1. amorphous oxide of Ga and Zn in the atomic ratio 1:1, O atom (bonded to 2 Ga and 1 Zn; 2.70 Å from the defect) at an O vacancy with one H 3.9 Å away (charge -1; as H on metal; the missing O was bonded to 3 Ga; the metals nearest to the vacant site are Ga at 1.3 Å, Ga at 1.5 Å, Zn at 1.8 Å, Zn at 3.2 Å and Zn at 3.3 Å): LAK on r2SCAN geometries (remark: such values missed their lab check; a learned potential made the glass; metals trap two of the electrons) quadrupole coupling C_Q of ¹⁷O 2.63 MHz
2. HfZrO4 in Pc, Al on Zr's site next to W on Hf's site, polar orthorhombic phase, Hf and Zr in alternate (001) planes, charge +2, spin 1/2, about C1 symmetry, nucleus: O with 1 W at 1.97 Å and 2 Zr at 2.09 to 2.39 Å, 2.7 Å from the atom with the most spin: HSE06 hybrid DFT isotropic ¹⁷O hyperfine coupling a -7.78 MHz, axial ¹⁷O hyperfine coupling b (A∥ = a + 2b) -6.96 MHz, quadrupole coupling eQVzz/h of ¹⁷O -3.59 MHz, field-gradient asymmetry η 0.73, net spin on the atom (in its Voronoi cell) 0.038 electrons, net s spin on the atom (in its PAW sphere) 0.001 electrons
3. bare Pt(111), reaction TaCl5 → TaCl4* + Cl* (dissociative adsorption), 1.07 nm² cell: transition-state theory on rev-vdW-DF2//r2SCAN+rVV10 (remark: r2SCAN+rVV10 missed its lab check on barriers; its electronic state is in doubt) log10 of the rate constant of crossing the barrier in s⁻¹ (from the adsorbed state, 100 °C) 10.6, log10 of the rate constant of crossing the barrier in s⁻¹ (from the adsorbed state, 200 °C) 11.2, log10 of the rate constant of crossing the barrier in s⁻¹ (from the adsorbed state, 300 °C) 11.6, log10 of the rate constant of crossing the barrier in s⁻¹ (from the adsorbed state, 400 °C) 11.8
4. bixbyite In2O3 in Ia-3, Tc_In, charge +2, spin 1, on the In site with 6 O at a mean 2.19 Å, about C2 symmetry, nucleus: In with 6 O at 2.10 to 2.32 Å, 3.87 Å from the atom with the most spin, mean of 2 alike: HSE06 hybrid DFT (remark: the isotropic part lacks core polarization) isotropic ¹¹⁵In hyperfine coupling a 10.3 MHz, axial ¹¹⁵In hyperfine coupling b (A∥ = a + 2b) 0.41 MHz
5. amorphous In-Ga-Zn oxide (In:Ga:Zn = 1:3:6), O atom (bonded to 1 In and 2 Zn; 3.31 Å from the defect) at interstitial H (charge +1; as a hydroxyl; nearest metals Zn at 2.5 Å, Zn at 2.5 Å, Zn at 2.6 Å, Ga at 3.1 Å and In at 3.6 Å): LAK on r2SCAN geometries (remark: such values missed their lab check; a learned potential made the glass; includes a lasting rearrangement of the glass) quadrupole coupling C_Q of ¹⁷O 4.32 MHz
6. an O vacancy with added N near the interface of amorphous HfO2 on amorphous SiO2 (model 2), 0.3 Å into the amorphous HfO2 from interface 1: r2SCAN meta-GGA (remark: one site in one model; the same calculation in HSE06 missed its lab check) transition level above valence band of amorphous HfO2 (+1/0) 1.34 eV, transition level above valence band of amorphous HfO2 (0/-1) 1.77 eV
7. germanium at the coincidence interface joining the (111) face of copper to the tantalum-terminated (0001) face of trigonal Ta2N, one solute atom per 0.72 nm², matched at 13:9 surface cells, rotated by 13.9°, Ta2N strained by -1.2% and -1.2%: r2SCAN meta-GGA (remark: this method missed its lab check; an idealized interface, with no sites tried inside the Ta2N; the conductor would break within itself first) Rice-Wang change in the work of separation per solute atom (negative if embrittling) (solute on the Ta2N fracture surface) -0.65 eV, change in the work of separation per area (solute on the Ta2N fracture surface) -0.14 J/m²
8. α-cristobalite SiO2(101) with 4.9 single silanols per nm², band of the free O-H stretch of weakly hydrogen-bonded OH2 bonded to Y (one mode per cell) at the reacting site after the step Y-O-H* + HfCl4 → Y-O-HfCl3* + HCl (earlier: YCp3 binds at O-H and loses Cp as CpH, then H2O replaces the grafted group's Cp with OH, releasing CpH (twice)), 1.6 nm² cell: DFT (PBEsol) (remark: another conformer than in r2SCAN+rVV10; one OH had gained or lost an atom beforehand, which the equation doesn't show; the product may have lower forms) mean length of the stretching bonds 0.989 Å
9. amorphous In-Ga oxide (In:Ga = 1:2), O atom (bonded to 2 In and 1 Ga; 3.74 Å from the defect) at an O vacancy holding two H (charge +2; as one H on metal and a hydroxyl; the missing O was bonded to 2 In and 1 Ga; nearest metals Ga at 1.9 Å, In at 2.3 Å, In at 2.4 Å, In at 3.4 Å and Ga at 3.5 Å): r2SCAN meta-GGA (remark: not checked against measurements; a learned potential made the glass; includes a lasting rearrangement of the glass; without the cell's charged background, about 0.2 eV higher per unit of positive charge; with the core hole its sign may differ) initial-state O 1s binding-energy shift (relative to its element's mean in the defect-free film) -0.55 eV, initial-state O 1s binding-energy shift (relative to the same atom without the defect) -0.41 eV
10. clean (100) surface of copper, Cl atom (bonded to B, and to 2 Cu of the surface) of intact adsorbed BCl3, coverage 0.99 per nm²: r2SCAN on r2SCAN+rVV10 geometries Bader charge of Cl (ground state) -0.65 e, Bader charge of Cl (with the core hole, counting its charge) -0.07 e, adsorbate's gain of Bader electrons with the core hole (which overstates the charge transfer) 0.59
11. antipolar orthorhombic (Pbca) Hf0.5Zr0.5O2 doped with 12.5 cat.% Sc, charge-compensated by oxygen vacancies on 3.12% of the O sites, clamped to the polar phase's (001) plane at 0% biaxial strain, in its own lowest orientation, one quasi-random Hf14Zr14Sc4O62 cell: r2SCAN+rVV10 effective coordination number of Sc 6.4, mean bond length of Sc 2.142 Å, effective coordination number of Hf 6.7, mean bond length of Hf 2.128 Å, effective coordination number of Zr 6.6, mean bond length of Zr 2.145 Å
12. Ti3SiC2 in P63/mmc, La migration by the vacancy mechanism, on Si's site, paired with a vacancy of Si: r2SCAN meta-GGA (remark: not checked against measurements; activation energies built on it missed their lab check) migration barrier (within the (001) plane) 0.55 eV, top of the highest hop in which the guest moves (above the lowest guest-vacancy pair) 0.33 eV